Simulation summary

## K2NaNbO4 [I-4]
SevenNet-l3i5 (machine-learned potential) results
wavenumber of the lowest-lying optical phonon at the Brillouin zone centre (negative if imaginary): 91.85 1/cm

## Ti2InN (titanium indium nitride) [P63/mmc, hexagonal], substitutional Gd on the In site, sublattice concentration 1/8
hybrid DFT (HSE06) results
spin polarization near the Fermi level: 3.35 %
total spin moment per cell: 10.62 μ_B
largest local spin magnetic moment μ_spin: 7.487 μ_B

## intermetallic Co2Pt3Ni4 [C2/m, monoclinic]
DFT (PBEsol) results
wavenumber of the lowest-lying optical phonon at the Brillouin zone centre (negative if imaginary): 111.1 1/cm

## AsS2 [P21, monoclinic], substitutional Ga on the S site (site 3 of 8), sublattice concentration 1/16
DFT (LDA) results
theoretical largest eigenvalue gap in the neighborhood of the Fermi level: 0.659 eV
theoretical HOMO-LUMO gap: 0.034 eV

## intermetallic Sr3Ir2Ga4 [C2/m, monoclinic], (0 1 0) face, film 6.7 angstroms in thickness
HSE12s results
remark: doubtful: it includes the strain energy of another functional's geometry
surface energy σ: 0.89 J m⁻²

## Cr2LiIO6 [R3, rhombohedral]
DFT (r2SCAN) results
remark: doubtful: it includes the strain energy of another functional's geometry
formation energy from the elements: -1.63 eV/atom

## stannite Cu2ZnGeSe4 [I-42m], In substituting for Cu, 1 in 10
hybrid DFT (HSE06) results
remark: doubtful: it includes the strain energy of another functional's geometry
energy of substitution: 1.57 eV

## body-centered cubic vanadium, substitutional Ti, Ti doping level: 6.25%
r²SCAN+D3(BJ) results
near-Fermi-level density of states (DOS, window half-width ≈ 0.4 eV): 1.584 states/eV per atom

## Ca5Sn2Sb [I4/mcm], neutral N interstitial, 32-atom cell, from the pure elements
DFT (PBEsol) results
energy of formation: -1.43 eV

## Ba2SrAlO [P4/mmm]
PBEsol+D3 results
V/N: 29.5 A^3/atom

## RbAgSe3 (rubidium silver selenide) [C2/c, monoclinic], substitutional Sb on the Se site (4-fold site), sublattice concentration 1/18
r²SCAN+D4 results
total spin moment per cell: 1 μ_B
largest local spin magnetic moment μ_spin: 0.279 μ_B

## ordered Zr0.75Ti0.25N [Cmmm, orthorhombic]
DFT (r2SCAN) results
near-Fermi-level density of states (DOS, window half-width ≈ 0.4 eV): 0.367 states/eV per atom

## InTi4C2P [P-6m2, hexagonal]
DFT (LDA) results
remark: doubtful: it includes the strain energy of another functional's geometry
formation energy from the elements: -0.94 eV/atom

## GdTaO4 [P2/c], Bi substituting for Ta, 1 in 4
DFT (PBEsol) results
lattice parameter a: 5.184 Å
b-axis lattice constant: 5.498 Å
unit-cell edge length c: 5.373 Å
average of the 6 shortest interatomic distances from the doping site: 2.127 Å
volume change per atom: 2.002 %

## intermetallic ZrMnPt2 [I-4m2, tetragonal]
PET-OMat-S (machine-learned potential) results
remark: without LO-TO splitting
highest Γ-point phonon frequency: 226 1/cm

## intermetallic Sc2ZrCo3 [P-3m1, trigonal], substitutional Ni on the Co site (next to 4 Sc and 4 Zr), sublattice concentration 1/18
DFT (PBEsol) results
spin polarization near the Fermi level: 9.55 %

## intermetallic Sc5Al3 [I4/mmm, tetragonal]
r²SCAN+rVV10 results
V/N: 20.5 A^3/atom

## In3N2As [Cm, monoclinic], neutral vacancy on the N sublattice (site 4 of 4), 36 atoms per supercell
DFT (r2SCAN) results
near-Fermi-level density of states (DOS, window half-width ≈ 0.4 eV): 0.130 states/eV per atom

## Hg2NiTeO6 [R-3], neutral Hg vacancy, 40-atom cell, from the pure elements
hybrid DFT (HSE06) results
remark: not the ground state; doubtful: it includes the strain energy of another functional's geometry
energy of formation: 4.73 eV

## InGeGaTe3 [Fmm2, orthorhombic]
DFT (r2SCAN) results
V/N: 28.2 A^3/atom

## Bi4S5Se [C2/m]
MS1 results
remark: doubtful
conduction-band effective mass: 0.18 mₑ

## PbRuTeO6 [P312], (11-20) surface, 5.3 Å film
hybrid DFT (HSE06) results
net spin moment: 0.00 Bohr magnetons per atom

## WTiMo2Te8 (tungsten titanium molybdenum telluride) [P1, triclinic]
rev-vdW-DF2 results
near-Fermi-level density of states (DOS, window half-width ≈ 0.4 eV): 0.471 states/eV per atom

## Mg2PdO4 (magnesium palladium oxide) [Imma, orthorhombic], substitutional Li on the Mg site (6-fold site), sublattice concentration 1/16
DFT (r2SCAN) results
theoretical largest eigenvalue gap in the neighborhood of the Fermi level: 0.914 eV
theoretical HOMO-LUMO gap: 0.000 eV